Calculated properties

monoclinic ZrO2 in P21/c, Ga on Zr's site next to a vacancy of O, charge -2, spin 1/2, on the O site with 3 Zr at a mean 2.09 Å, about C1 symmetry, nucleus: Zr with 7 O at 2.04 to 2.27 Å, 3.46 Å from the atom with the most spin by r2SCAN on HSE06 geometries (remark: hardly checked against measurements for such a metal; the orbital term is left out, and may be large; the isotropic part lacks core polarization; in a test radical the isotropic part was over 25% off the all-electron value) -> axial ⁹¹Zr hyperfine coupling b (A∥ = a + 2b) 0.79 MHz
hafnium zirconate in Pc, No. 7, tungsten-lanthanum pair (WHf–LaHf), polar orthorhombic phase, Hf and Zr in alternate (001) planes, charge -2, spin 3/2, about C1 symmetry, nucleus: Zr with 7 O at 2.05 to 2.31 Å, 3.46 Å from the atom with the most spin by HSE (remark: hardly checked against measurements for such a metal; the isotropic part lacks core polarization) -> axial ⁹¹Zr hyperfine coupling b (A∥ = a + 2b) -0.42 MHz